crystal	system	functional	remark	result
wurtzite Al0.67Sc0.33N with B on 16.7% of the cation sites	(0001) film at -1% biaxial strain, one quasi-random Al24Sc16B8N48 cell, lowest unconstrained path found for polarization reversal in 48 formula units	HSE06 on r2SCAN+rVV10 geometries	not checked against measurements	switching barrier 50.8 meV per formula unit
cation-codoped polar orthorhombic ZrO<sub>2</sub> containing Y (12.5% of cation sites) and Nb (12.5% of cation sites)	stress-free, one quasi-random Zr24Y4Nb4O64 cell, uniform polarization reversal through the tetragonal structure	DFT-LDA	not checked against measurements	switching barrier 24.9 meV per formula unit; energy of the reversed state relative to the start, with the dopants left in place -1.8 meV per formula unit; spontaneous polarization (half the charge switched along c) 55.8 μC/cm²
polar Pca2₁ phase of Hf<sub>0.5</sub>Zr<sub>0.5</sub>O<sub>2</sub> with 6.25 cat.% Ga and compensating vacancies on 1.56% of O sites	(001) film at -2% biaxial strain, one quasi-random Hf15Zr15Ga2O63 cell, uniform polarization reversal with the polar and spacer layers swapping roles	r2SCAN+rVV10	not checked against measurements	switching barrier 51.2 meV per formula unit; energy of the reversed state relative to the start, with the dopants left in place 29.2 meV per formula unit; spontaneous polarization (half the charge switched along c) 51.4 μC/cm²
wurtzite Al0.75Sc0.25N with La on 12.5% of the cation sites	stress-free, one quasi-random Al30Sc12La6N48 cell, uniform polarization reversal through the layered hexagonal structure	HSE06 on r2SCAN+rVV10 geometries	not checked against measurements	switching barrier 167.1 meV per formula unit
polar orthorhombic (Pca21) HfO2 with Gd on 6.25% of the cation sites, Ce on 3.12% of the cation sites and compensating vacancies on 1.56% of the O sites	stress-free, one quasi-random Hf29Gd2CeO63 cell, uniform polarization reversal with oxygen crossing the cation planes, through Pbcm	DFT-LDA	not checked against measurements	switching barrier 157.7 meV per formula unit; energy of the reversed state relative to the start, with the dopants left in place 17.5 meV per formula unit; spontaneous polarization (half the charge switched along c) 68.4 μC/cm²
wurtzite Al0.75Sc0.25N with Ga on 8.33% of the cation sites	(0001) film at +2% biaxial strain, one quasi-random Al32Sc12Ga4N48 cell, uniform polarization reversal through the layered hexagonal structure	HSE06 on r2SCAN+rVV10 geometries	not checked against measurements	switching barrier 181.6 meV per formula unit
polar Pca2₁ phase of ZrO<sub>2</sub> with 3.12 cat.% Ba and compensating vacancies on 1.56% of O sites	(001) film at +2% biaxial strain, one quasi-random Zr31BaO63 cell, lowest unconstrained path found for polarization reversal in 32 formula units	DFT-LDA	not checked against measurements; the path passes a structure below both polar states; its saddle is one of uniform reversal	switching barrier 26.5 meV per formula unit
polar o-ZrO<sub>2</sub> with 6.25% of the cations replaced by Si	(001) film at -3% biaxial strain, one quasi-random Zr30Si2O64 cell, uniform polarization reversal through the tetragonal structure	r2SCAN meta-GGA	not checked against measurements; the tetragonal structure is distorted	switching barrier 70.6 meV per formula unit; energy of the reversed state relative to the start, with the dopants left in place 14.4 meV per formula unit; spontaneous polarization (half the charge switched along c) 56.6 μC/cm²
polar o-ZrO<sub>2</sub> with 6.25% of the cations replaced by Ce	(001) film at +1% biaxial strain, one quasi-random Zr30Ce2O64 cell, uniform polarization reversal with the polar and spacer layers swapping roles	HSE06 on r2SCAN+rVV10 geometries	not checked against measurements	switching barrier 33.0 meV per formula unit
polar Pca2₁ phase of HfO<sub>2</sub> with 3.12 cat.% Co and compensating vacancies on 1.56% of O sites	stress-free, one quasi-random Hf31CoO63 cell, lowest unconstrained path found for polarization reversal in 32 formula units	DFT (PBEsol)	not checked against measurements	switching barrier 56.2 meV per formula unit
Pca2₁ ZrO<sub>2</sub> with 6.25% Al on cation sites and 3.12% F on anion sites	stress-free, one quasi-random Zr30Al2O62F2 cell, uniform polarization reversal with the polar and spacer layers swapping roles	r2SCAN+rVV10	not checked against measurements	switching barrier 40.5 meV per formula unit; energy of the reversed state relative to the start, with the dopants left in place 31.2 meV per formula unit; spontaneous polarization (half the charge switched along c) 43.6 μC/cm²
cation-codoped polar orthorhombic HfO<sub>2</sub> containing Sc (6.25% of cation sites) and Nb (6.25% of cation sites)	stress-free, one quasi-random Hf28Sc2Nb2O64 cell, uniform polarization reversal with the polar and spacer layers swapping roles	r2SCAN meta-GGA	not checked against measurements; another path to the same state is lower	switching barrier 57.4 meV per formula unit
cation-codoped polar orthorhombic Hf<sub>0.5</sub>Zr<sub>0.5</sub>O<sub>2</sub> containing Al (6.25% of cation sites) and Ta (6.25% of cation sites)	stress-free, one quasi-random Hf14Zr14Al2Ta2O64 cell, uniform polarization reversal through the tetragonal structure	HSE06 on r2SCAN+rVV10 geometries	not checked against measurements; the tetragonal structure is distorted	switching barrier 34.2 meV per formula unit
polar Pca2₁ phase of HfO<sub>2</sub> with 3.12 cat.% Sr and compensating vacancies on 1.56% of O sites	(001) film at 0% biaxial strain, one quasi-random Hf31SrO63 cell, lowest unconstrained path found for polarization reversal in 32 formula units	HSE06 on r2SCAN+rVV10 geometries	not checked against measurements	switching barrier 38.4 meV per formula unit
polar orthorhombic (Pca21) Hf0.5Zr0.5O2 with Mg on 6.25% of the cation sites and compensating vacancies on 3.12% of the O sites	stress-free, one quasi-random Hf15Zr15Mg2O62 cell, lowest unconstrained path found for polarization reversal in 32 formula units	HSE06 on r2SCAN+rVV10 geometries	not checked against measurements	switching barrier 23.3 meV per formula unit
scandium-doped wurtzite AlN (25% of cation sites)	(0001) film at 0% biaxial strain, one quasi-random Al36Sc12N48 cell, uniform polarization reversal through the layered hexagonal structure	r2SCAN+rVV10	not checked against measurements	switching barrier 282.2 meV per formula unit; energy of the reversed state relative to the start, with the dopants left in place 4.0 meV per formula unit